Simulation summary

Q: What does ωB97X-D3(BJ) give for gaseous LaEtCl2⁺ (doublet, cation of: dichloro(ethyl)lanthanum)?
A: The La-C distance (center to ligand) is 2.778 Å, the La-Cl distance (center to ligand) is 2.522 Å, the smallest C-La-Cl angle is 105 degrees, the largest C-La-Cl angle is 107 degrees and the Cl-La-Cl angle is 114 degrees.